Calculated properties

| Formula | Case | Method | Remark | Result |
|---|---|---|---|---|
| hydroxylated α-Al2O3(0001) (15.3 bridging OH/nm²) | C atom (in C13H17HfO; bonded to 3 C) of the adsorbed product of the step O-H* + Hf(MeCp)2Me(OMe) → O-Hf(MeCp)2(OMe)* + CH4, coverage = 0.73/nm2 | HSE06 ΔSCF on r²SCAN+rVV10 geometries | its lab check passed, but had no case like this; the product may have lower forms | binding energy Eb of the carbon 1s level with respect to the vacuum level of the surface without adsorbates (calibrated to one measured line) 287.33 eV |
| Ru(0001), with a quarter layer of O in hcp hollows (2×2) | C atom (bonded to 3 H and Si; C-Si 1.89 Å) of intact adsorbed SiMe3(NEt2), coverage 0.99 per nm² | r²SCAN ΔSCF on r²SCAN+rVV10 geometries | its lab check passed, but had no case like this | BE(C 1s) relative to the Fermi edge with single-line experimental calibration 283.59 eV |
| (101) surface of α-cristobalite SiO2 with a single-silanol density of 4.9 nm⁻² | C atom (in a molecule with no bond to the surface; bonded to 2 C and N) of intact adsorbed aniline, coverage = 0.61/nm2 | r²SCAN ΔSCF on r²SCAN+rVV10 geometries | its lab check passed, but had no case like this | binding energy Eb of the carbon 1s level with respect to the vacuum level of the surface without adsorbates (calibrated to one measured line) 291.54 eV |
| clean Mo(110) surface | C atom (in C5H5; bonded to H and 2 C, and to Mo of the surface) of the adsorbed product of the step RuCp2 → Ru(C5H5)* + C5H5*, coverage = 0.89/nm2 | r²SCAN ΔSCF on r²SCAN+rVV10 geometries | its lab check passed, but had no case like this; the product may have lower forms | BE(C 1s) relative to the Fermi edge with single-line experimental calibration 284.05 eV |
| amorphous HfO2 with 6.7 OH groups/nm² | C atom (in C3H7Cl2Si; bonded to 3 H and C) of reacted Si(nPr)Cl3 (split into C3H7Cl2Si (on O) and Cl (on Hf)), coverage = 0.84/nm2 | HSE06 ΔSCF on r²SCAN+rVV10 geometries | its lab check passed, but had no case like this; one small patch, and a learned potential made the glass; other products may be lower | binding energy Eb of the carbon 1s level with respect to the vacuum level of the surface without adsorbates (calibrated to one measured line) 289.54 eV |